Simulation summary

Hg2ZnSTe2 in Cm
functional: PET-MAD-S 1.6 (machine-learned potential)
Hill shear modulus: 16.92 GPa
Young's modulus E in the Hill approximation: 45.26 GPa
Poisson's ratio (Voigt–Reuss–Hill average): 0.338
polycrystalline longitudinal sound velocity: 3.133 km s⁻¹
polycrystalline transverse sound velocity: 1.550 km s⁻¹
Debye temperature (elastic): 167.4 K